rhombohedral MgPdF$_{6}$(11$\bar{2}$0) grown on monoclinic In$_{2}$Ge$_{2}$O$_{7}$(110) / r²SCAN+rVV10 / ideal work of separation (W$_{sep}$) 0.657 J m⁻² / minimum interfacial distance 1.92 Å / dipole-induced potential shift at the interface 0.688 eV
orthorhombic ZrTe$_{5}$(010) grown on cubic MgAu(111) / r²SCAN+rVV10 / ideal work of separation (W$_{sep}$) 0.746 J m⁻² / minimum interfacial distance 2.79 Å / Φ(ZrTe$_{5}$) − Φ(MgAu) 0.925 eV
cubic BeSe(110) grown on cubic K$_{2}$Se(110), fit 2 / r²SCAN+rVV10 / ideal work of separation (W$_{sep}$) 0.367 J m⁻² / minimum interfacial distance 2.10 Å / dipole-induced potential shift at the interface 1.50 eV
R-3m RbTbS2(10-14) on P63/mmc WSe2(0001) / r²SCAN+rVV10 with HSE06 band edges (remark: 4f levels left out) / VBO (RbTbS$_{2}$ relative to WSe$_{2}$) -0.124 eV / CBO (RbTbS$_{2}$ relative to WSe$_{2}$) 1.59 eV